r2SCAN+rVV10 run on RaPbHf₂S₆ in R3 finished: magnetic moment = 0.00 Bohr magnetons per atom